Calculated properties

Crystal; Symmetry; System; Functional; Remark; Result
Ga7P5As2; R3m; -; HSE03; -; calculated Eg^dir 1.773 eV
Pb4ZnS4Se; R3m; -; r2SCAN+rVV10; -; enthalpy of formation -0.67 eV/atom
NiRhAl3; Cmcm; -; DFT (r2SCAN); -; "DOS near EF (about ±0.4 eV) 0.353 states/eV per atom; Γ-point frequency of the computational cell's topmost phonon branch 398.3 cm^-1; mixing energy relative to Ni2Al3 and Rh2Al3 in the I4/mmm structure 13.56 meV per atom"
Fe2CoMn2Ni; P4mm; on the lattice of Fe2CoPt2Ni; DFT (r2SCAN); without LO-TO splitting; ω_max(Γ) 277 cm^-1
LuCdPO; R-3m; -; MACE-MPA-0 (machine-learned potential); -; mean atomic volume 17.8 Å³/atom
CaZn2P; Cm; on the lattice of CaAu2P; rev-vdW-DF2; -; "DOS near EF (about ±0.2 eV) 0.409 states/eV per atom; Fermi velocity averaged over the Fermi surface 5.065 10⁵ m/s"
CuSc2ZrO; P4/mmm; -; hybrid DFT (HSE06); -; enthalpy of formation -1.23 eV/atom
NaPbSeCl; R3m; -; PET-OMat-S (machine-learned potential); -; "C44 13.90 GPa; VRH Poisson's ratio 0.257; speed of sound (longitudinal, polycrystalline) 2.950 km s⁻¹; transverse wave speed cT in a polycrystalline solid 1.687 km s⁻¹; Debye temperature derived from elastic moduli 182.9 K"
Cd5S2Se3; Imm2; -; SOGGA; -; calculated Eg^dir 0.666 eV
ZrSc2Fe3Pt6; C2/m; -; PET-OMat-S (machine-learned potential); -; enthalpy of formation -0.74 eV/atom
Sn3SiGe4; Cm; +1.5% uniaxial strain along [001]; PET-OMat-S (machine-learned potential); without LO-TO splitting; ω_max(Γ) 319 cm^-1
TiHfIr2; P4/mmm; -; PBEsol+DMFT; -; "largest local d moment surviving at long times in the paramagnet 0.066 Bohr magnetons; largest unscreened (instantaneous) d-shell local moment 1.548 Bohr magnetons; quasiparticle mass enhancement factor m*/mb 1.042"